DFT results

Crystal, Space group, measured, Theory, Remark, Magnetization M [μB/atom]
UO2, Fm-3m, -, r2SCAN+D4, in its own antiferromagnetic order, 0.00
Tl-2212 (Tl₂Ba₂CaCu₂O₈), -, -, LAK, in its own antiferromagnetic order, 0.00
bcc Fe, "Im-3m, cubic", saturation moment per atom = 2.22 μB (bulk), revPBE+D3, -, 2.14
BaMn₂As₂, "I4/mmm, tetragonal", -, DFT-LDA, -, 0.60
CuSiO₃·H₂O dioptase, -, -, revPBE+D3, in its own antiferromagnetic order, 0.00
beta-Ti₃Au, "Pm-3n, cubic", -, r2SCAN0, in its own antiferromagnetic order, 0.00
CuAl2-type FeGe₂, -, -, HSEsol, in its own antiferromagnetic order, 0.00
CuFeS2, I-42d, -, B3LYP, in its own antiferromagnetic order, 0.00